crystal; space group; case; experimental value; functional; remark; result
Ag2MnTeO6; R3; -; -; SevenNet-0+D3(BJ) (machine-learned potential); -; min. optical phonon freq. at Γ (imag. as negative) 78.30 cm⁻¹
CIN; R3m; -; -; DFT-LDA; -; "elastic stiffness coefficient c33 184.7 GPa; elastic stiffness coefficient c44 3.43 GPa; Hill-averaged Poisson ratio 0.260"
Ca2Ge3O8; C2/m; -; -; r²SCAN; -; electron effective mass m* 0.38 m0
MnPtCoAl; F-43m; -; -; OFR2; -; cell volume per atom 13.0 Å³/atom
Fe9Al2Pt; P-3m1; -; -; HISS; -; net magnetization 2.22 Bohr magnetons per atom
Li3AcAs2; P-3m1; -; -; SevenNet-l3i5 (machine-learned potential); -; compression modulus 44 GPa
K4NiP2; R-3m; fixed K4PtP2 cell; -; GGA-PBEsol; -; net magnetization 0.28 Bohr magnetons per atom
WTi2O6; C2; -; -; GGA-PBEsol; -; net magnetization 0.14 Bohr magnetons per atom
OsTlBr6; R-3m; [11-20] axis strained uniaxially by +1.5%; -; HSE; -; largest atomic spin magnetic moment 2.119 μB
RbKPb2P2; P3m1; fixed RbKPb2As2 cell; -; HSE; -; "mean nearest-neighbour distance 2.952 Å; mean distance d_avg of the 3 nearest atoms from the P site 2.789 Å"
LaY3Ge2Mo2O16; C2; -; -; GGA-PBEsol; doubtful; electron effective mass m* 2.09 m0
CsY2TlS4; P-6m2; -; -; GGA-PBEsol; -; cell volume per atom 26.5 Å³/atom
GeO2; I4/m; -; -; AM05; -; electron effective mass m* 0.33 m0
La2YScO6; P21/c; (001) plane strained biaxially by -0.8%; -; HSE; -; "calculated minimum direct band gap 6.248 eV; E_strain 1.747 meV per atom; average of the two in-plane principal stresses (tension taken as positive) -2.289 GPa"
Sr4Sn3O10; I4/mmm; -; -; GGA-PBEsol; -; cell volume per atom 14.0 Å³/atom
IrCo11; P-62m; -; -; r²SCAN; -; cell volume per atom 11.0 Å³/atom
Zr3AlO; Cmcm; +1.5% biaxial strain parallel to (001), zero out-of-plane strain; -; DFT-LDA; -; calculated Eg 0.00 eV
SrO2; Pnma; (001) plane strained biaxially by +0.8%; -; HSE; -; "calculated minimum direct band gap 4.774 eV; median of the optical transition energies 11.66 eV"
Sn3HgS4; P-43m; -; -; r²SCAN; -; formation enthalpy -0.09 eV/atom
TiHf2S3Se3; R3; -; -; GGA-PBEsol; -; calculated Eg 0.20 eV
CaCdOS; P63mc; [0001] axis strained uniaxially by +1%; -; DFT-LDA; -; hole effective mass (harmonic mean over directions) 0.488 m0
In3Te2S2; C2/m; -; -; r²SCAN; -; formation enthalpy -0.51 eV/atom
Sc3Pd2Sn4; P-6; -; -; GGA-PBEsol; -; cell volume per atom 20.7 Å³/atom
CaB6; Pm-3m; on the lattice of BaB6; unstrained CaB6 (Pm-3m): Debye temperature 700 K (diffraction, x-ray); PET-MAD-S 1.6 (machine-learned potential); -; "longitudinal sound speed in the polycrystalline material 9.892 km/s; speed of sound (shear waves, polycrystal) 5.827 km/s; Debye temperature from elastic constants 861.3 K"